Calculated properties

formula	case	functional	remark	result
splitting of the silicon model compound Si(OH)3-SiH2OH at the Si-Si bond by the HF2⁻ anion in water	associative attack at 1 molar etchant, with 3 more water molecules included explicitly	ωB97M-V/SMD//B3LYP-D4	this method missed its lab check	electronic energy of the pre-reaction complex with respect to the separated reactants -68.9 kJ mol⁻¹; ΔEel(separated reactants → TS1, Si–F formation + H transfer) -41.1 kJ mol⁻¹; relative electronic energy of the first intermediate (adduct, separated reactants = 0) -51.9 kJ mol⁻¹; E_elec of the Si–Si cleavage transition state TS2 relative to the sum of the isolated reactant energies -16.3 kJ mol⁻¹; electronic energy of the second intermediate (bond cleaved, new group on the central atom) relative to the separated reactants -44.7 kJ mol⁻¹; third transition-state electronic energy for 2 hydrogen transfers, referenced to infinitely separated reactants -26.6 kJ mol⁻¹
aqueous cleavage of the Si-H bond of Si-H at a corner of a ten-atom cage cut from silicon and capped with H, as on a (111) face (a cluster model of silicon) by HF2⁻	associative attack at 1 molar etchant, with 3 more water molecules included explicitly	ωB97M-V/SMD//B3LYP-D4	this method missed its lab check	electronic energy of the pre-reaction complex with respect to the separated reactants -23.6 kJ mol⁻¹; Eel(TS1) − Eel(separated reactants) for Si–F bond formation with 2 H transfers 15.1 kJ mol⁻¹; adduct-intermediate electronic energy measured from the reactants at infinite separation 3.9 kJ mol⁻¹; electronic energy of TS2 (Si–H bond cleavage and H transfer) relative to separated reactants 76.5 kJ mol⁻¹; relative electronic energy of the product complex (separated reactants set to zero) -34.0 kJ mol⁻¹
the aqueous cleavage of the Si-Si bond of SiH2(OH)-Si(OH)3 (a cluster model of silicon) by OH⁻	3 further explicit waters, etchant at 1 mol/L, associative path	ωB97M-V/SMD//B3LYP-D4	this method missed its lab check	electronic energy of the pre-reaction complex with respect to the separated reactants -100.6 kJ mol⁻¹; Eel(TS1) − Eel(separated reactants) for Si–O bond formation with 2 H transfers -50.2 kJ mol⁻¹; relative electronic energy of the first intermediate (adduct, separated reactants = 0) -81.5 kJ mol⁻¹; E_elec of the Si–Si cleavage transition state TS2 relative to the sum of the isolated reactant energies -45.1 kJ mol⁻¹; electronic energy of the second intermediate (bond cleaved, new group on the central atom) relative to the separated reactants -79.2 kJ mol⁻¹; electronic energy change from the separated reactants to transition state 3 (hydrogen transfer) -66.4 kJ mol⁻¹
aqueous oxidation of the Si-Si bond of Si(OSiH3)(SiH3)2-SiH3 (a cluster model of silicon under its native oxide) by HO2⁻	1 M etchant, +3 explicit H2O, multi-step oxidation	ωB97M-V/SMD//B3LYP-D4	this method missed its lab check	electronic energy of the pre-reaction complex with respect to the separated reactants -27.5 kJ mol⁻¹; ΔE‡_el (separated reactants → TS1, Si-O bond formation) -40.7 kJ mol⁻¹; electronic energy of the first intermediate relative to the separated reactants (with the bond whole) -54.7 kJ/mol; electronic energy of the second transition state relative to the separated reactants (Si-O forms and Si-O breaks) -45.1 kJ/mol; electronic energy ΔE of intermediate 2 (adduct) referenced to the free reactants -70.4 kJ mol⁻¹; electronic energy of the third transition state relative to the separated reactants (Si-O forms, Si-Si breaks and O-O breaks) -49.1 kJ/mol
aqueous cleavage of the Si-Ge bond of SiH-Ge at a corner of a ten-atom cage cut from silicon and capped with H, as on a (111) face, with Si elsewhere (a cluster model of SiGe) by OH⁻	3 extra explicit H2O, [etchant] = 1 M, direct route, no adduct	ωB97M-V/SMD//B3LYP-D4	this method missed its lab check	electronic energy of the pre-reaction complex with respect to the separated reactants -25.2 kJ mol⁻¹; electronic energy of the first transition state relative to the separated reactants (Si-O forms, Si-Ge breaks and H transfer) -0.9 kJ/mol; electronic energy of the reaction intermediate (bond broken, new group bound to the centre) relative to the isolated reactants -61.6 kJ mol⁻¹; electronic energy of TS2 (H transfer) relative to the separated reactants -10.7 kJ mol⁻¹; relative electronic energy of the product complex (separated reactants set to zero) -87.6 kJ mol⁻¹
the aqueous cleavage of the Ge-Si bond of Ge(SiH3)2F-SiH3 (a cluster model of SiGe) by HF	3 further explicit waters, etchant at 1 mol/L, associative path	ωB97M-V/SMD//B3LYP-D4	this method missed its lab check	electronic energy of the pre-reaction complex with respect to the separated reactants -32.6 kJ mol⁻¹; ΔEel(separated reactants → TS1, Ge–F formation + H transfer) -19.6 kJ mol⁻¹; adduct-intermediate electronic energy measured from the reactants at infinite separation -20.5 kJ mol⁻¹; electronic energy ΔEel of the second TS (H transfer with rupture of the Ge–Si bond) referenced to the infinitely separated reactants 111.9 kJ mol⁻¹; relative electronic energy of the product complex (separated reactants set to zero) -50.8 kJ mol⁻¹
Si–H bond cleavage in SiH(SiH3)2-H (Si cluster model) by H2O in aqueous solution	no further explicit waters, etchant at 1 mol/L, direct path with no adduct	ωB97M-V/SMD//B3LYP-D4	this method missed its lab check	electronic energy of the pre-reaction complex with respect to the separated reactants -8.7 kJ mol⁻¹; electronic energy of the transition state relative to the separated reactants (Si-O forms, Si-H breaks and H transfer) 158.9 kJ/mol; relative electronic energy of the product complex (separated reactants set to zero) -35.0 kJ mol⁻¹
aqueous cleavage of the Zn-O bond of Zn(OH)(H2O)2-OGa(OH)2(H2O) (a cluster model of an oxide of In, Ga, Zn or Sn, such as IGZO or ITO) by H2O2 (keeping its O-O bond)	1 M etchant, 3 more waters treated explicitly, bond from the metal to the incoming group forms first	ωB97M-V/SMD//B3LYP-D4	this method missed its lab check; includes the metal's uptake of water; the metal may hold too few waters; forms with a further bridge, which can be much lower, were left out	electronic energy of the pre-reaction complex with respect to the separated reactants -73.8 kJ mol⁻¹; Eel(TS1) − Eel(separated reactants) for Zn–O bond formation with 2 H transfers -36.9 kJ mol⁻¹; relative electronic energy of the intermediate with the bond uncleaved and a new ligand other than water at the metal center (separated reactants = 0) -75.5 kJ mol⁻¹; second-step (Zn–O bond scission) transition-state electronic energy relative to the reactants at infinite separation -50.7 kJ mol⁻¹; relative electronic energy of the product complex (separated reactants set to zero) -53.1 kJ mol⁻¹
the aqueous cleavage of the Y-O bond of Y(OH)2(H2O)-OSi(OH)3 (a cluster model of a silicate of Y) by HF2⁻	3 further explicit waters, etchant at 1 mol/L, a path on which the metal first binds the new group	ωB97M-V/SMD//B3LYP-D4	this method missed its lab check; includes the metal's uptake of water; the metal may hold too few waters; forms with a further bridge, which can be much lower, were left out	electronic energy of the pre-reaction complex with respect to the separated reactants -161.5 kJ mol⁻¹; ΔE‡_el (separated reactants → TS1, Y-F bond formation) -158.4 kJ mol⁻¹; electronic energy of the first intermediate (bond intact, new non-water ligand on the metal) relative to the separated reactants -182.9 kJ mol⁻¹; ΔEel(TS2, Y–F formation) vs. separated reactants -159.2 kJ mol⁻¹; ΔEel of INT2 vs. separated reactants (scissile bond intact, new non-aqua ligand on the metal) -200.2 kJ mol⁻¹; third transition-state electronic energy for 2 hydrogen transfers, referenced to infinitely separated reactants -155.8 kJ mol⁻¹
the aqueous cleavage of the Ge-Si bond of GeHF2-SiH3 (a cluster model of SiGe) by HF	3 further explicit waters, etchant at 1 mol/L, direct path with no adduct	ωB97M-V/SMD//B3LYP-D4	this method missed its lab check	electronic energy of the pre-reaction complex with respect to the separated reactants -28.0 kJ mol⁻¹; electronic energy of the transition state relative to the separated reactants (Ge-F forms, Ge-Si breaks and 3 H transfers) 142.3 kJ/mol; relative electronic energy of the product complex (separated reactants set to zero) -51.3 kJ mol⁻¹
the aqueous cleavage of the Si-N bond of Si(NH2)3-N(SiH3)2 (a cluster model of silicon nitride) by NH2O⁻	3 further explicit waters, etchant at 1 mol/L, associative path	ωB97M-V/SMD//B3LYP-D4	this method missed its lab check	electronic energy of the pre-reaction complex with respect to the separated reactants -37.5 kJ mol⁻¹; ΔE‡_el (separated reactants → TS1, Si-O bond formation) 20.8 kJ mol⁻¹; adduct-intermediate electronic energy measured from the reactants at infinite separation -47.7 kJ mol⁻¹; second-step (Si–N bond scission) transition-state electronic energy relative to the reactants at infinite separation -12.9 kJ mol⁻¹; relative electronic energy of the product complex (separated reactants set to zero) -68.5 kJ mol⁻¹
aqueous-phase hydrolysis of the Ge-Si linkage by water in the GeF3-SiH3 cluster representing SiGe	3 additional explicit water molecules, pure water, associative mechanism	ωB97M-V/SMD//B3LYP-D4	this method missed its lab check	electronic energy of the pre-reaction complex with respect to the separated reactants -32.8 kJ mol⁻¹; adduct-intermediate electronic energy measured from the reactants at infinite separation -37.6 kJ mol⁻¹; second-transition-state electronic energy ΔE measured from the isolated reactants (Ge–Si bond scission accompanied by 2 H transfers) 149.7 kJ mol⁻¹; relative electronic energy of the product complex (separated reactants set to zero) -45.8 kJ mol⁻¹